r2SCAN+D3(BJ) gives Lu₃Sb₃TeO₁₂ (#1) a mixing energy relative to Sb₆TeO₁₂ and Lu₆TeO₁₂ in the R-3 structure of 39.80 meV atom⁻¹.